DFT results

According to r2SCAN meta-GGA, Re diffusing along the (11-21)[1-100] STGB of hcp Ru (remark: this method missed its lab check) has a segregation energy relative to the most stable site in bulk Ru (negative = favourable) of -0.05 eV.